Calculated properties

Within rev-vdW-DF2, an antiparallel bilayer of WGe2N4 sliding from AbBcBbA BaAcAaB to AbBcBbA CbBaBbC stacking (sites labeled bottom to top, uppercase for anions and lowercase for cations) (remark: not checked against measurements) is found to have an in-plane lattice constant held at the single-layer value of 3.012 Å and a peak interlayer shear stress (out of AbBcBbA BaAcAaB stacking) of 1085 MPa.